Computed values

[PET-OMat-S (machine-learned potential)] RuCoAl (F-43m), neutral Ru-on-Al antisite, 24-atom cell, from the pure elements: defect formation enthalpy ΔHf = 1.6 eV
[r2SCAN meta-GGA] Hf₃Ti₇Ga₃Sb₃ (P6̄2m), neutral native Sb interstitial (Sbᵢ), 32-atom cell, from the pure elements: defect formation enthalpy ΔHf = 0.2 eV
[rVV10] Nb₃WS₈ (Cm), neutral S monovacancy (VS) (site 7 of 8), 36-atom cell: near-Fermi-level density of states (DOS, window half-width ≈ 0.4 eV) = 0.528 states/eV per atom
[HSE06 hybrid DFT] GaAl2P3 (Cc): theoretical band-gap energy = 2.3 eV
[r2SCAN meta-GGA] MgRhIn₂ (Cmcm): near-Fermi-level density of states (DOS, window half-width ≈ 0.2 eV) = 0.338 states/eV per atom
[HSE06 hybrid DFT] IrRhIn2 (Fm-3m), (110) surface, 4.5 Å film (remark: doubtful): near-Fermi-level density of states (DOS, window half-width ≈ 0.2 eV) = 0.506 states/eV per atom
[rev-vdW-DF2] W₅As₄ (I4/m): near-Fermi-level density of states (DOS, window half-width ≈ 0.2 eV) = 0.402 states/eV per atom
[DFT-LDA] RhCoZnGa (F4̄3m): near-Fermi-level density of states (DOS, window half-width ≈ 0.4 eV) = 0.651 states/eV per atom